Computed values

When N segregant at the Σ3 (112)[1$\bar{1}$0] STGB in bcc Ta (lowest-energy site, one solute atom per 0.80 nm²) is calculated with r2SCAN meta-GGA, the solute-to-nearest-Ta distance for the N solute is 2.05 Å, the atoms-in-molecules (AIM) charge of the N solute atom is -1.84 e and the atomic volume of the N solute (Voronoi) is 10.0 Å³.